Simulation summary

Within PBE-D3(BJ), ATS-type SiO2 at 355 K and 8 bar is found to have an energy above the quartz form of 10.2 kJ/mol per T.